Calculated properties

an O vacancy near the interface of amorphous SiO2 on β-Ga2O3(-201) (3.0 Å into the amorphous SiO2 from interface 1, at a site bonded to 2 Si) was studied in DFT (r2SCAN) (remark: one site in one model; shallow levels aren't counted), where its stable charge with the Fermi level at the VBM of β-Ga2O3 equals 2 e and its favored defect charge state with the Fermi level at EC of β-Ga2O3 equals 0.00 e.
Within TASK, the N-decorated V_O near the interface between amorphous Al2O3 and the (-201) face of β-Ga2O3 (β-Ga2O3, d = 1.1 Å from interface 1) (remark: one site in one model; shallow levels aren't counted) is found to have a stable charge with the Fermi level at the VBM of β-Ga2O3 of 1 e and a favored defect charge state with the Fermi level at EC of β-Ga2O3 of -1 e.